Simulation summary

Q: What does PBEsol+DMFT at 600 K with a fixed double counting give for Mn3InC [Pm-3m]?
A: The DMFT magnetic-ion character of the band-edge states (lesser of the two edge values, 0 if there is no gap or a broad band defines it) is 0.00 % and the DMFT average long-lived local moment per Mn atom is 2.89 μ_B.

Task: estimate the r2SCAN+DMFT at 600 K with a fixed double counting result for Mn2Co4GaGe [R-3m].
Answer: DMFT magnetic-ion character of the band-edge states (lesser of the two edge values, 0 if there is no gap or a broad band defines it) 0.00 %